Calculated properties

* amorphous SiO2 with a surface OH concentration of 4.1 per nm², reaction O-H* + SiMe3(NC4H8) → O-SiMe2(NC4H8)* + CH4 (first ligand exchange), 1.45 nm² cell: transition-state theory on ωB97M-V//r²SCAN+rVV10 with a CCSD(T) cluster correction (remark: r2SCAN+rVV10 missed its lab check on barriers; a barrierless path may exist; one patch of a glass that a learned potential made; the reference surface relaxed to a lower form) log10 of the surface reaction rate constant in s⁻¹, starting from the adsorbed state, at 100 °C -10.4, log10 of the surface reaction rate constant in s⁻¹, starting from the adsorbed state, at 200 °C -5.6, log10 of the surface reaction rate constant in s⁻¹, starting from the adsorbed state, at 300 °C -2.4, log10 of the surface reaction rate constant in s⁻¹, starting from the adsorbed state, at 400 °C -0.2
* gaseous FeOF2⁺, quartet, cation of: difluorooxoiron: ωB97X-D3(BJ) (remark: a ground state's spin is unsure) net atomic charge of iron in the Hirshfeld scheme 1.01 e, net atomic charge of oxygen in the Hirshfeld scheme 0.12 e, Hirshfeld charge on each F atom -0.07 e, Fe Hirshfeld spin population 3.19, O Hirshfeld spin population -0.67, Hirshfeld atomic spin population of each F 0.24
* InGaZnO4 in the amorphous state, O atom (bonded to 3 In; to 2 In and 1 Zn without the defect; 2.19 Å from the defect) at an O vacancy holding two H (charge +2; as one H on metal and a hydroxyl; the missing O was bonded to 3 In; nearest metals In at 2.0 Å, In at 2.1 Å, In at 2.3 Å, Zn at 3.1 Å and In at 3.2 Å): HSE06 on r²SCAN geometries (remark: such values missed their lab check; a learned potential made the glass) C_Q(¹⁷O) 5.73 MHz
* interstitial hydrogen in amorphous indium gallium zinc oxide (In:Ga:Zn = 3:1:1), 168-atom sample no. 5: DD-PBE0 (remark: a learned potential made the glass; not checked against measurements) charge transition level ε(+1/-1) below the CBM using the lowest-energy site of each charge state (-1 state restricted to the hydride) -0.65 eV, thermodynamic (+1/-1) level measured downwards from the conduction band minimum, with the site optimized separately for each charge state -0.22 eV